Computed values

At the r2SCAN+rVV10 level, K2OsI6 in I4/mmm shows a cell volume per atom of 37.5 A^3/atom.

At the r2SCAN level, rhombohedral SrHg(CO3)2 in R-3 shows a calculated density of 5.08 g/cm^3, an energy relative to competing phases of 30 meV per atom and an atomisation energy per atom of 5.17 eV/atom.

At the r2SCAN level, orthorhombic TiVO4 in Pmn21 (remark: the magnetic order is undecided) shows a largest local moment of 0.79 μ_B, a net magnetization of 0.19 T and an energy advantage of parallel spin alignment over the best alternative arrangement of 0.0 meV per magnetic atom.

At the r2SCAN level, monoclinic La2O(CN2)2 in C2/c shows a calculated density of 4.94 g/cm^3, an energy relative to competing phases of 53 meV per atom and an atomisation energy per atom of 6.43 eV/atom.